formula & symmetry & case & functional & remark & result \\
\hline
Ni$_{2}$Si & No. 62 & Pt hopping between interstitial positions, lattice parameters b < a < c & PBEsol on r2SCAN geometries & not checked against measurements; the whole cell distorts, so it may depend on the cell's size & E$_{m}$ along [010] 1.41 eV; in-plane migration barrier, (100) plane 1.41 eV; barrier to long-range 3D migration 1.58 eV; solution energy at the highest saddle point, relative to bulk Pt 4.61 eV \\
MoP & No. 187 & vacancy-mediated Re diffusion, substitutional on the Mo site, paired with V_Mo & RPBE on r2SCAN geometries & not checked against measurements; activation energies built on it missed their lab check & in-plane migration barrier, (001) plane 3.82 eV; upper-bound activation energy for migration in three dimensions 5.26 eV; peak energy of the highest impurity–vacancy exchange step, measured from the most strongly bound impurity–vacancy pair 3.82 eV \\
NiSi$_{2}$ & No. 225 & Mo hopping between interstitial positions & optB86b-vdW on r2SCAN geometries & not checked against measurements; a lower path may be missing & barrier to long-range 3D migration 5.11 eV; solution energy at the highest saddle point, relative to bulk Mo 5.20 eV \\
WC & P-6m2 & V migration by the interstitial mechanism & PBEsol on r2SCAN geometries & not checked against measurements & in-plane migration barrier, (001) plane 2.20 eV; barrier to long-range 3D migration 3.44 eV; solution energy at the highest saddle point, relative to bulk V 10.39 eV \\
MoSi$_{2}$ & No. 139 & molybdenum–silicon divacancy & PBEsol & the same calculation in r2SCAN missed its lab check on diffusion in compounds; a lower path may exist & in-plane migration energy E$_{m}$ (⊥ c) 3.77 eV; in-plane (basal) migration barrier E$_{m}$ (reference: lowest metastable intermediate on the path) 3.45 eV; migration barrier along c 4.73 eV \\
NbAl$_{3}$ & No. 139 & vacancy-mediated Ag diffusion, substitutional on the Al site, paired with V_Al & optB86b-vdW on r2SCAN geometries & not checked against measurements; activation energies built on it missed their lab check & in-plane migration barrier, (001) plane 1.40 eV; upper-bound activation energy for migration in three dimensions 1.54 eV; peak energy of the highest impurity–vacancy exchange step, measured from the most strongly bound impurity–vacancy pair 1.41 eV \\
rhombohedral LaAlO$_{3}$ & No. 167 & Mn hopping between interstitial positions, path: the lowest for long-range travel along one line, charge 0 & PBEsol & not checked against measurements & barrier height for migration 2.12 eV \\
IrSi & No. 62 & vacancy-mediated Ni diffusion, Si-site species + V_Si pair, cell setting with b < a < c & RPBE on r2SCAN geometries & not checked against measurements; an upper bound; activation energies built on it missed their lab check & E$_{m}$ along [010] 0.52 eV; upper-bound activation energy for migration in three dimensions 1.51 eV; peak energy of the highest impurity–vacancy exchange step, measured from the most strongly bound impurity–vacancy pair 0.31 eV \\